AuGa2Se4 (P-42m), neutral vacancy on the gallium sublattice, 28-atom cell, from the pure elements | HSE06 (remark: doubtful: it includes the strain energy of another functional's geometry) | formation energy: 2.35 eV
Ta4V3 (P6/mmm), neutral vacancy on the tantalum sublattice (15-fold site), 28-atom cell, V-rich | r2SCAN+SOC (remark: doubtful: it includes the strain energy of another functional's geometry) | formation energy: 4.70 eV
Mg2PbF6 (P-31m), neutral vacancy on the magnesium sublattice, 27-atom cell, from the pure elements | PBEsol | formation energy: 10.18 eV
La4Sn3 (I-43d), neutral vacancy on the tin sublattice, 28-atom cell, Sn-rich | PBEsol | formation energy: 2.82 eV
Zn3GaO4 (I-42m), neutral gallium antisite on the zinc site (site 2 of 2), 32-atom cell, from the pure elements | HSE06 (remark: doubtful: it includes the strain energy of another functional's geometry) | formation energy: 1.46 eV
Ba8Sb5Te (I-4), neutral vacancy on the barium sublattice (site 1 of 2), 28-atom cell, from the pure elements | SevenNet-0 (machine-learned potential) | formation energy: 2.30 eV
LaAu2AgAl2 (P-3m1), neutral C interstitial, 24-atom cell, from the pure elements | r2SCAN | formation energy: 1.45 eV
SrPtCuZn (R3m), neutral Zn-on-Pt antisite, 32-atom cell, from the pure elements | r2SCAN+SOC (remark: doubtful: it includes the strain energy of another functional's geometry) | formation energy: 1.25 eV
Sc2IrO6 (P42/mnm), neutral interstitial fluorine atom, 36-atom cell, from the pure elements | OFR2 (remark: doubtful: it includes the strain energy of another functional's geometry) | formation energy: -0.82 eV
Mg5AuZn2 (Fmmm), neutral Au interstitial, 32-atom cell, from the pure elements | r2SCAN | formation energy: 0.07 eV
ordered In0.875Al0.125P0.75As0.25 (R3m), neutral vacancy on the phosphorus sublattice (site 6 of 6), 48-atom cell, from the pure elements | PET-OMat-S (machine-learned potential) | formation energy: 2.09 eV
HfCo3Al2 (P-3m1), neutral vacancy on the cobalt sublattice (next to 4 Al and 4 Hf), 36-atom cell, from the pure elements | PET-OMat-S (machine-learned potential) | formation energy: 0.73 eV
EuRu2P2 (I4/mmm), neutral phosphorus antisite on the ruthenium site, 25-atom cell, from the pure elements | vdW-DF2 (remark: doubtful: it includes the strain energy of another functional's geometry) | formation energy: 3.27 eV
Ni6Zn2C (P4/mmm), neutral vacancy on the nickel sublattice (12-fold site), 36-atom cell, from the pure elements | PBEsol | formation energy: 1.55 eV
Mg2PtPd3 (Cmmm), neutral interstitial boron atom, 36-atom cell, from the pure elements | SOGGA (remark: doubtful: it includes the strain energy of another functional's geometry) | formation energy: 0.36 eV
Rh3Pt (P63/mmc), neutral Pt vacancy, 24-atom cell, Pt-rich | r2SCAN | formation energy: 1.45 eV
W2TiMoTe8 (Pmm2), neutral interstitial copper atom, 24-atom cell, from the pure elements | HSE06 (remark: doubtful: it includes the strain energy of another functional's geometry) | formation energy: 1.20 eV
MgLa2Pd3As4 (P-4m2), neutral La vacancy, 40-atom cell, from the pure elements | LDA (remark: doubtful: it includes the strain energy of another functional's geometry) | formation energy: 3.93 eV
tantalum digermanide (P3212), neutral vacancy on the tantalum sublattice, 27-atom cell, Ge-rich | optB88-vdW (remark: doubtful: it includes the strain energy of another functional's geometry) | formation energy: 1.41 eV
Y2IrRh (P4/mmm), neutral yttrium antisite on the iridium site, 32-atom cell, from the pure elements | r2SCAN | formation energy: 2.85 eV
AlB2P3 (Pmm2), neutral P vacancy (next to 4 B), 48-atom cell, from the pure elements | rSCAN (remark: doubtful: it includes the strain energy of another functional's geometry) | formation energy: 5.06 eV
KCuHfS3 (Cmcm), neutral copper antisite on the hafnium site, 36-atom cell, from the pure elements | r2SCAN+rVV10 | formation energy: 6.63 eV
TaNb15 (Cmmm), neutral Nb vacancy (site 5 of 7), 32-atom cell, Nb-rich | r2SCAN | formation energy: 3.06 eV
Ti6CoS2 (P31m), neutral S vacancy, 27-atom cell, from the pure elements | r2SCAN+rVV10 | formation energy: 5.42 eV
CaMg5Y4 (P4/mmm), neutral Y-on-Mg antisite (site 1 of 3), 40-atom cell, from the pure elements | MACE-MPA-0 (machine-learned potential) | formation energy: 0.72 eV
La12Y3In (P4/mmm), neutral vacancy on the lanthanum sublattice (site 3 of 5), 32-atom cell, from the pure elements | r2SCAN (remark: doubtful: the cells may differ in a second way, such as a distortion that only some of them made, so their differences needn't come from the stated change) | formation energy: 1.18 eV
Y2Au4ZnGa3 (P-4m2), neutral Au vacancy (site 3 of 3), 30-atom cell, from the pure elements | optB88-vdW (remark: doubtful: it includes the strain energy of another functional's geometry) | formation energy: 0.84 eV
ordered ScSe0.8S0.2 (Immm), neutral vacancy on the scandium sublattice (site 3 of 3), 30-atom cell, from the pure elements | PET-OMat-S (machine-learned potential) | formation energy: 0.52 eV
Ag14InSn (P4/mmm), neutral interstitial argon atom, 32-atom cell, from the pure elements | MS-B86bl (remark: doubtful: it includes the strain energy of another functional's geometry) | formation energy: 7.00 eV
ordered Hf0.2Ti0.8S2 (P-3m1), neutral native titanium interstitial, 60-atom cell, from the pure elements | rVV10 | formation energy: -2.22 eV
SrMgIrGe2 (I-4m2), neutral germanium antisite on the iridium site, 25-atom cell, from the pure elements | optB88-vdW (remark: doubtful: it includes the strain energy of another functional's geometry) | formation energy: 0.35 eV
Y3CoAl3Sn2 (P31m), neutral cobalt antisite on the yttrium site, 27-atom cell, from the pure elements | PBEsol | formation energy: 3.40 eV